amorphous InGaZnO4 of low density (4.75 g/cm³), O atom (bonded to 2 In and 1 Ga; 3.77 Å from the defect) at interstitial H (charge -1; as H on metal; nearest metals Ga at 1.7 Å, In at 2.0 Å, In at 2.4 Å, In at 3.2 Å and Ga at 3.4 Å); r2SCAN meta-GGA (remark: not checked against measurements; a learned potential made the glass; usually not the lowest form at this charge; without the cell's charged background, about 0.2 eV higher per unit of positive charge; with the core hole its sign may differ); initial-state O 1s core-level shift (CLS) from the mean O binding energy in the defect-free film 0.19 eV; O 1s binding energy shift in the initial-state approximation, relative to the same atom without the defect -0.08 eV